(NH4)2(N2H6)(SO4)2 (No. 2) by r2SCAN+rVV10 → band gap pressure coefficient 142 meV/GPa, calculated band gap volume deformation potential -3.65 eV, calculated V(∂E_g^dir/∂V) -3.57 eV, bulk modulus B 25.8 GPa
Li3Nb7O19 (P63/m) by r2SCAN → band gap pressure coefficient 15.9 meV/GPa, calculated band gap volume deformation potential -2.92 eV, calculated V(∂E_g^dir/∂V) -4.46 eV, bulk modulus B 184 GPa